## C54 TiSi2, (001) facet, 12.7 Å thick film
DFT-PBE results
density of states within about 0.2 eV of the Fermi level: 0.557 states/eV per atom

## RuIr intermetallic (P-6m2), (11-20) facet, 5.5 Å thick film
DFT-PBE results
density of states within about 0.2 eV of the Fermi level: 1.653 states/eV per atom